Calculated properties

Within r²SCAN, titanium monoaluminide (P4/mmm, no. 123) (L10 structure, in uniaxial strain normal to (001), lateral lattice held) (remark: run without spin, though a magnetic state lies lower at the highest stress; past the first instability in r2SCAN) is found to have a distance between the Ti-Al neighbours that the load stretches most (at 6% tensile strain) of 2.930 Å, a distance between the Ti-Al neighbours that the load stretches most (at 9% tensile strain) of 2.975 Å, a distance between the Ti-Al neighbours that the load stretches most (at 12% tensile strain) of 3.021 Å, a distance between the Ti-Al neighbours that the load stretches most (at 15% tensile strain) of 3.067 Å, a distance between the Ti-Al neighbours that the load stretches most (at 18% tensile strain) of 3.114 Å and a distance between the Ti-Al neighbours that the load stretches most (at 21% tensile strain) of 3.161 Å.